According to r2SCAN, hexagonal La2Co12Si7 in P-6 has an electrons per atom (filled shells, Si 3p) of 3.0 and a band centre from the Fermi level (filled shells, Si 3p) of -3.92 eV.

At the r2SCAN+rVV10 level, tetragonal La4SnBi2 in I-42d shows an electrons per atom (filled shells, Sn 5p) of 3.0, a band centre from the Fermi level (filled shells, Sn 5p) of -1.60 eV, an electrons per atom (filled shells, Bi 6s) of 1.6, a band centre from the Fermi level (filled shells, Bi 6s) of -10.89 eV, an electrons per atom (filled shells, Bi 6p) of 3.6 and a band centre from the Fermi level (filled shells, Bi 6p) of -2.48 eV.

According to r2SCAN+rVV10, Ba2GeSb2 in C2/m has an electrons per atom (filled shells, Ba 5p) of 6.0, a band centre from the Fermi level (filled shells, Ba 5p) of -13.74 eV, an electrons per atom (filled shells, Ge 4s) of 1.6, a band centre from the Fermi level (filled shells, Ge 4s) of -8.41 eV, an electrons per atom (filled shells, Ge 4p) of 2.9 and an electrons per atom (filled shells, Sb 5s) of 1.7.

According to r2SCAN, orthorhombic La2Mg3Ge6 in Cmcm has an electrons per atom (filled shells, La 5d) of 2.2, a band centre from the valence band top (filled shells, La 5d) of -2.46 eV, an electrons per atom (filled shells, La 4f) of 0.2, a band centre from the valence band top (filled shells, La 4f) of -1.30 eV, an electrons per atom (filled shells, Ge 4s) of 1.4 and a band centre from the valence band top (filled shells, Ge 4s) of -8.36 eV.

At the r2SCAN+rVV10 level, orthorhombic RbCd2Cl5 in Cmcm shows an electrons per atom (filled shells, Rb 4p) of 6.0, a band centre from the valence band top (filled shells, Rb 4p) of -8.62 eV, an electrons per atom (filled shells, Cd 4d) of 10, a band centre from the valence band top (filled shells, Cd 4d) of -6.83 eV, an electrons per atom (filled shells, Cl 3p) of 5.7 and a band centre from the valence band top (filled shells, Cl 3p) of -1.57 eV.

According to r2SCAN+rVV10, monoclinic BiIrTe in P21/c has an electrons per atom (filled shells, Bi 6s) of 1.8, a band centre from the Fermi level (filled shells, Bi 6s) of -11.43 eV, an electrons per atom (filled shells, Bi 6p) of 3.1, a band centre from the Fermi level (filled shells, Bi 6p) of -3.55 eV, an electrons per atom (filled shells, Ir 5d) of 8.1 and a band centre from the Fermi level (filled shells, Ir 5d) of -3.12 eV.

According to r2SCAN, La2YGe2 in P4/mbm has an electrons per atom (filled shells, La 5d) of 2.2, a band centre from the Fermi level (filled shells, La 5d) of -1.87 eV, an electrons per atom (filled shells, La 4f) of 0.2, a band centre from the Fermi level (filled shells, La 4f) of -1.05 eV, an electrons per atom (filled shells, Y 4d) of 1.8 and a band centre from the Fermi level (filled shells, Y 4d) of -1.56 eV.

According to r2SCAN+rVV10, tetragonal Rb2ZrIBr5 in I4mm has an electrons per atom (filled shells, Rb 4p) of 6.0, a band centre from the valence band top (filled shells, Rb 4p) of -9.88 eV, an electrons per atom (filled shells, Zr 4d) of 2.5, an electrons per atom (filled shells, I 5p) of 5.4, a band centre from the valence band top (filled shells, I 5p) of -1.10 eV and an electrons per atom (filled shells, Br 4p) of 5.5.

According to r2SCAN, Cs2Pt in P63/mmc has an electrons per atom (filled shells, Cs 5p) of 5.9, a band centre from the valence band top (filled shells, Cs 5p) of -9.01 eV, an electrons per atom (filled shells, Pt 5d) of 9.7 and a band centre from the valence band top (filled shells, Pt 5d) of -0.22 eV.

According to r2SCAN, orthorhombic ScAuGaAl in Pmmm has an electrons per atom (filled shells, Sc 3d) of 2.1, a band centre from the Fermi level (filled shells, Sc 3d) of -2.10 eV, an electrons per atom (filled shells, Au 5d) of 9.5, a band centre from the Fermi level (filled shells, Au 5d) of -5.30 eV, an electrons per atom (filled shells, Ga 4s) of 1.2 and a band centre from the Fermi level (filled shells, Ga 4s) of -6.45 eV.

According to r2SCAN+rVV10, triclinic C14H24Br3CoN4 in P-1 has an electrons per atom (filled shells, C 2p) of 2.8, a band centre from the valence band top (filled shells, C 2p) of -5.54 eV, an electrons per atom (filled shells, Br 4p) of 5.5 and a band centre from the valence band top (filled shells, Br 4p) of -1.12 eV.

At the r2SCAN level, trigonal Mg3Ta6O11 in P-3m1 shows an electrons per atom (filled shells, Ta 5d) of 3.2, a band centre from the valence band top (filled shells, Ta 5d) of -3.38 eV, an electrons per atom (filled shells, O 2p) of 5.1 and a band centre from the valence band top (filled shells, O 2p) of -5.71 eV.